Calculated properties

Task: estimate the r²SCAN result for an O atom (bonded to 2 Ga and 1 Zn at 1.83 to 1.99 Å) (the lower in coupling of 2 such) in InGaZnO4 (amorphous, low density, 4.75 g/cm³) (pristine, quenched model 1) (remark: such values missed their lab check; a learned potential made the glass).
Answer: ¹⁷O quadrupolar coupling constant C_Q 4.77 MHz and quadrupolar asymmetry parameter ηQ 0.24

Q: What does HSE06 on r2SCAN geometries give for an O atom (bonded to 2 Ga and 1 Zn; 2.77 Å from the defect) at interstitial H (charge -1; as H on metal; nearest metals In at 1.7 Å, Zn at 2.8 Å, In at 3.1 Å, Ga at 3.2 Å and Ga at 3.2 Å) in amorphous oxide with a metal composition of In:Ga:Zn = 3:2:1 (remark: such values missed their lab check; a learned potential made the glass; usually not the lowest form at this charge)?
A: The ¹⁷O quadrupolar coupling constant C_Q is 4.34 MHz.

Task: estimate the r²SCAN result for an O atom (bonded to 3 Ga at 1.85 to 1.89 Å) in amorphous InGaO_x (In/Ga = 1/5) (pristine, quenched model 2) (remark: such values missed their lab check; a learned potential made the glass).
Answer: ¹⁷O quadrupolar coupling constant C_Q 4.53 MHz and quadrupolar asymmetry parameter ηQ 0.78

Q: What does LAK on r2SCAN geometries give for an O atom (bonded to 2 Ga and 1 Zn; 3.63 Å from the defect) at an O vacancy holding two H (charge +2; as one H on metal and a hydroxyl; the missing O was bonded to 1 In and 2 Ga; nearest metals Ga at 1.6 Å, Ga at 2.0 Å, In at 2.6 Å, Ga at 3.2 Å and Ga at 3.3 Å) in amorphous oxide with a metal composition of In:Ga:Zn = 1:4:1 (remark: such values missed their lab check; a learned potential made the glass)?
A: The ¹⁷O quadrupolar coupling constant C_Q is 4.90 MHz.

Q: What does LAK on r2SCAN geometries give for an O atom (bonded to 3 In and 1 Zn at 2.12 to 2.21 Å) in amorphous oxide with a metal composition of In:Ga:Zn = 1:1:2 (pristine, quenched model 6) (remark: such values missed their lab check; a learned potential made the glass)?
A: The ¹⁷O quadrupolar coupling constant C_Q is 2.48 MHz.

Q: What does HSE06 on r2SCAN geometries give for an O atom (bonded to 1 Ga and 2 Zn at 1.82 to 2.00 Å) in amorphous oxide with a metal composition of In:Ga:Zn = 2:1:1 (pristine, quenched model 1) (remark: such values missed their lab check; a learned potential made the glass)?
A: The ¹⁷O quadrupolar coupling constant C_Q is -4.91 MHz.

Q: What does LAK on r2SCAN geometries give for an O atom (bonded to 1 In and 2 Ga; to 2 In and 2 Ga without the defect; 2.65 Å from the defect) at an O vacancy holding one H (charge -1; as H on metal; the missing O was bonded to 4 Ga; nearest metals Ga at 1.7 Å, Ga at 2.0 Å, Ga at 2.2 Å, Ga at 2.2 Å and Ga at 3.3 Å) in amorphous InGaO_x (In/Ga = 1/2) (remark: such values missed their lab check; a learned potential made the glass; it may ionize in a larger cell; metals trap two of the electrons, and in HSE06 such forms are almost never as stable as charge +1)?
A: The ¹⁷O quadrupolar coupling constant C_Q is 5.17 MHz.

Q: What does r²SCAN give for an O atom (bonded to 3 In; 2.31 Å from the defect) at an O vacancy holding one H (charge +1; as H on metal; the missing O was bonded to 4 In; nearest metals In at 2.0 Å, In at 2.1 Å, In at 2.2 Å, In at 2.8 Å and In at 3.7 Å) in amorphous oxide with a metal composition of In:Ga:Zn = 4:1:1 (remark: such values missed their lab check; a learned potential made the glass)?
A: The ¹⁷O quadrupolar coupling constant C_Q is 4.30 MHz and the quadrupolar asymmetry parameter ηQ is 0.69.

Task: estimate the LAK on r2SCAN geometries result for an O atom (bonded to 1 In, 2 Ga and 1 Zn; to 1 In and 2 Ga without the defect; 2.48 Å from the defect) at interstitial H (charge -1; as H on metal; nearest metals Ga at 1.6 Å, Ga at 2.1 Å, Zn at 2.9 Å, Ga at 3.2 Å and Ga at 3.2 Å) in amorphous In-Ga-Zn oxide (In:Ga:Zn = 2:1:2) (remark: such values missed their lab check; a learned potential made the glass; usually not the lowest form at this charge).
Answer: ¹⁷O quadrupolar coupling constant C_Q 4.61 MHz

Q: What does HSE06 on r2SCAN geometries give for an O atom (bonded to 4 In; 2.60 Å from the defect) at interstitial H (charge -1; as H on metal; nearest metals In at 1.9 Å, In at 2.0 Å, In at 2.8 Å, In at 2.8 Å and In at 3.3 Å) in In2O3 in the amorphous phase (remark: such values missed their lab check; a learned potential made the glass; usually not the lowest form at this charge)?
A: The ¹⁷O quadrupolar coupling constant C_Q is -2.08 MHz.

Q: What does LAK on r2SCAN geometries give for an O atom (bonded to 2 Ga and 2 Zn; 3.39 Å from the defect) at an O vacancy (charge 0; the missing O was bonded to 3 Ga; nearest metals Ga at 1.6 Å, Ga at 1.7 Å, Ga at 2.4 Å, Ga at 2.8 Å and Zn at 3.1 Å) in amorphous Ga-Zn oxide (Ga:Zn = 2:1) (remark: such values missed their lab check; a learned potential made the glass; includes a lasting rearrangement of the glass)?
A: The ¹⁷O quadrupolar coupling constant C_Q is -3.27 MHz.